Simulation summary

formula & symmetry & case & method & calculated VBM–CBM gap [eV] \\
\hline
Al$_5$InP$_6$ & Cm & - & hybrid DFT (HSE06) & 2.3 \\
SnSi$_5$ & P2$_1$/m & - & DFT (r2SCAN) & 0.4 \\
Fe$_2$Pt$_3$Ni & P2/m & (001)-oriented surface, 6.6 Å thick film & RPBE & 0.0 \\
ordered Mg$_{0.5}$Zn$_{0.5}$Te & Pmc2$_1$ & (110)-oriented surface, 7.8 Å thick film & HSE06@PBE & 2.9 \\